Computed values

An Al dopant on a Mn site (Al_Mn) in tetragonal MnSrSbF (No. 129) (1/8 substitution) was studied in PBEsol, where its lattice constant a equals 4.203 Å, its lattice constant c equals 9.422 Å, its mean distance from the doped site to its 8 nearest neighbours equals 2.855 Å and its change in volume per atom equals 0.227 %. Within PBE+D3(BJ), orthorhombic Sn3CuO4 (No. 25) is found to have a lattice constant a of 3.942 Å, a lattice constant b of 7.423 Å and a lattice constant c of 4.687 Å. A Ge dopant on a Si site (Ge_Si) in cubic Cr3Si (No. 223) (1/8 substitution) was studied in PBEsol, where its lattice constant a equals 4.473 Å, its mean distance from the doped site to its 12 nearest neighbours equals 2.523 Å and its change in volume per atom equals 0.536 %. Within PBE, orthorhombic NiZrGe2 (No. 31) is found to have a lattice constant a of 3.944 Å, a lattice constant b of 6.080 Å, a lattice constant c of 5.505 Å, a density of 7.427 g/cm³, a mean distance to the nearest neighbour of 2.505 Å and a shortest distance between two atoms of 2.430 Å. A Bi dopant on a Sb site (Bi_Sb) in cubic PtLi2Sb (No. 216) (1/8 substitution) was studied in PBE, where its lattice constant a equals 6.382 Å, its mean distance from the doped site to its 8 nearest neighbours equals 2.838 Å and its change in volume per atom equals 1.262 %. A F dopant on an O site (F_O) (next to 2 Hf and 1 Sn) in orthorhombic SnHfO4 (No. 65) (1/16 substitution) was studied in PBE, where its lattice constant a equals 6.985 Å, its lattice constant b equals 6.897 Å, its lattice constant c equals 3.252 Å, its mean distance from the doped site to its 3 nearest neighbours equals 2.271 Å and its change in volume per atom equals 2.964 %. triclinic Al9NbTi2 (No. 2) was studied in r2SCAN, where its lattice constant a equals 5.072 Å, its lattice constant b equals 5.404 Å and its lattice constant c equals 7.408 Å. A Ga dopant on a Si site (Ga_Si) (site 2 of 2) in trigonal ZrSiC2 (No. 156) (1/8 substitution) was studied in r2SCAN, where its lattice constant a equals 3.336 Å, its lattice constant c equals 11.24 Å, its mean distance from the doped site to its 4 nearest neighbours equals 2.109 Å and its change in volume per atom equals 1.448 %. A Hf dopant on a Zr site (Hf_Zr) in trigonal Sn2ZrS6 (No. 164) (1/4 substitution) was studied in PBE+D3(BJ), where its lattice constant a equals 3.655 Å, its lattice constant c equals 17.35 Å, its mean distance from the doped site to its 6 nearest neighbours equals 2.543 Å and its change in volume per atom equals -0.057 %. A Sb dopant on a W site (Sb_W) in a sheet of WTe2 (1/12 substitution) was studied in LDA, where its lattice constant a equals 3.521 Å, its height between the outermost atoms equals 3.662 Å, its mean distance from the doped site to its 6 nearest neighbours equals 2.879 Å and its change in area per atom equals 3.474 %. Cl substituting for S (next to 2 Pd and 1 Pt) in PtPdTe2S2 (Pm) (1 in 8) was studied in r2SCAN+D3(BJ) (remark: doubtful: the cell's symmetry or starting geometry may have kept it from a lower structure), where its lattice constant a equals 4.942 Å, its lattice constant b equals 3.814 Å, its lattice constant c equals 6.655 Å, its mean distance from the doped site to its 3 nearest neighbours equals 2.647 Å and its change in volume per atom equals 1.823 %. Within r2SCAN, Mo substituting for Hf (next to 3 C and 3 N) in Hf2ZrCN2 (P3m1) (1 in 8) is found to have a lattice constant a of 3.238 Å, a lattice constant c of 7.905 Å, a mean distance from the doped site to its 6 nearest neighbours of 2.315 Å and a change in volume per atom of -1.133 %.